Simulation summary

[HLE17] BeP2 (P2_1/c), (001) slab, thickness t = 6.9 Å: E_vac − E_CBM = 4.47 eV
[SOGGA] CsRbTe (F-43m), neutral Cs vacancy (V_Cs), 24 atoms per supercell: net spin magnetization integrated over the cell = 0.999 μ_B, largest local spin magnetic moment μ_spin = 0.068 μ_B
[GGA-PBEsol] SrRuIr2Ga4 (R-3m), Au-for-Ru substitution (Au_Ru), on 1 of 4 sublattice sites: electronic DOS in a window of about ±0.4 eV centered on the Fermi energy = 0.388 states/eV per atom
[optPBE-vdW] Ti3Co4Zn (R-3m), Hf-for-Ti substitution (Hf_Ti) (14-fold site), on 1 of 12 sublattice sites: electronic DOS in a window of about ±0.4 eV centered on the Fermi energy = 0.733 states/eV per atom, spin polarisation of the electronic states near the Fermi level = 26.48 %, net spin magnetization integrated over the cell = 7.619 μ_B, largest local spin magnetic moment μ_spin = 0.714 μ_B
[GGA-PBEsol] Zr2WSi2 (P4/mbm): mean atomic volume = 16.7 Å^3/atom
[r2SCAN meta-GGA] Sc2InSe (P63/mmc), (11-20) surface, 9.1 Å film: work function = 3.05 eV
[r2SCAN meta-GGA] Li2NiCuO4 (P2/m), neutral Li self-interstitial (Li_i), 32 atoms per supercell: largest atomic shift in the host crystal = 0.817 Å
[HSE06 hybrid DFT] ordered CsCl0.75Br0.25 (I4/mmm): computed min. direct gap = 5.721 eV